Task: estimate the v2-sregTM result for a Na substitutional on Mg in Mg2Si2PAs3 (C2) (1 in every 8 substituted).
Answer: total spin magnetic moment of the cell 0.995 Bohr magnetons and maximum spin magnetic moment on a single atom 0.213 Bohr magnetons

Q: What does PBEsol+SOC give for a Ta substitutional on Cu in 2H delafossite CuAlO2 (12.5% Ta substitution) (remark: doubtful: the moment doesn't fit the electron count, so bands are partly filled on this k-mesh)?
A: The total spin magnetic moment of the cell is 1.38 Bohr magnetons, the maximum spin magnetic moment on a single atom is 0.579 Bohr magnetons and the max. abs. orbital moment on a single atom is 0.051 Bohr magnetons.

Task: estimate the DFT-r2SCAN result for Sn substituting for Bi (site 2 of 2) in CsBi2Br7 (P-1) (1 in 8).
Answer: total spin magnetic moment of the cell 1 Bohr magnetons and maximum spin magnetic moment on a single atom 0.250 Bohr magnetons

Q: What does MS1 give for a Mo substitutional on vanadium in kagome-staircase Ni3V2O8 (1 in every 4 substituted)?
A: The total spin magnetic moment of the cell is 11 Bohr magnetons and the maximum spin magnetic moment on a single atom is 1.647 Bohr magnetons.